{"formula": "a shorted capacitor of polar (Pca21) Hf0.5Zr0.5O2 (111) between Pt(111) electrodes", "case": "6 cation planes thick, ordered alloy, fcc Pt strained to fit the film, abrupt single-domain model, polarization counted from cubic fluorite, with Ta in place of all the outermost cations and 1/2 O added for each outermost cation at its top interface, polarized away from the top interface", "xc": "RPBE on r2SCAN+rVV10 geometries", "remark": "not checked against measurements; an electrode reconstructed", "electric field in the film perpendicular to the interfaces (positive in the polarisation direction) [MV/cm]": 3.4}